sinoite (disilicon dinitride oxide), Cu on the Si site, charge 0, spin 3/2, about C1 symmetry, nucleus: Si with 1 O at 1.61 Å and 3 N at 1.71 to 1.77 Å, 3.16 Å from the atom with the most spin | hybrid DFT (HSE06) | net spin on the atom (in its Voronoi cell) 0.004 electrons | net s spin on the atom (in its PAW sphere) -0.003 electrons | net p spin on the atom (in its PAW sphere) -0.007 electrons | net d spin on the atom (in its PAW sphere) 0.006 electrons
4H-silicon carbide, Fe interstitial, 4H polytype, charge -1, spin 1/2, about C1 symmetry, nucleus: Si with 4 C at 1.88 to 2.00 Å and 1 Fe at 2.22 Å, 2.22 Å from the atom with the most spin | DD-PBE0 on HSE06 geometries | net spin on the atom (in its Voronoi cell) 0.003 electrons